First-principles data

With scalar-relativistic Hartree-Fock, we obtain for the isolated neutral O–Ca diatomic system (lowest electronic state found, relative to the separate atoms) (remark: not checked against measurements) a pair potential V(r) at r = 0.8 Å of 75.93 eV, a pair potential V(r) at r = 0.9 Å of 44.61 eV, a pair potential V(r) at r = 1 Å of 27.35 eV, a pair potential V(r) at r = 1.1 Å of 17.12 eV, a pair potential V(r) at r = 1.2 Å of 10.72 eV and a pair potential V(r) at r = 1.3 Å of 6.469 eV.